DFT results

HgN₃ (P2₁/c); HSE; calculated bandgap energy: 3.13 eV
Ba₂CuO₄Sc (P4/mmm); HSE; calculated bandgap energy: 3.46 eV
MoO₃₂V₈Y₇ (C2); r2SCANh; calculated bandgap energy: 1.54 eV
ordered In₀.₅Ga₀.₅O (R3̄m); r2SCAN+rVV10; calculated bandgap energy: 0.00 eV
chalcopyrite AgGaTe₂; DD-RSH-CAM with spin-orbit coupling; calculated bandgap energy: 1.30 eV; vs experimental value: band gap 1.32 eV (chalcopyrite, direct)
Ag₇Ga₈LiO₁₆ (C2/m); r2SCANh; calculated bandgap energy: 2.12 eV
As₂C₃Zr₅ (R3̄m); GGA-PBEsol; calculated bandgap energy: 0.00 eV
In7AlSb8 (F-43m); G0W0 with spin-orbit coupling; calculated bandgap energy: 0.32 eV